compound & system & functional & remark & In 1s binding energy shift in the initial-state approximation, relative to the In mean in the pristine film [eV] & ΔE$_{B}$(In 1s, initial state) with respect to the same site in the defect-free cell [eV] \\
\hline
a-InGaZnO$_{4}$ (low density, 4.75 g/cc) & In atom (bonded to 6 O; 3.81 Å from the defect) at interstitial H (charge -1; as a hydroxyl; nearest metals Ga at 2.4 Å, Zn at 2.6 Å, In at 2.8 Å, Zn at 3.3 Å and Zn at 3.4 Å) & r2SCAN meta-GGA & not checked against measurements; a learned potential made the glass; metals trap two of the electrons, and in HSE06 such forms are almost never as stable as charge +1; includes a lasting rearrangement of the glass; without the cell's charged background, about 0.2 eV higher per unit of positive charge; with the core hole its sign may differ & -0.05 & -0.12 \\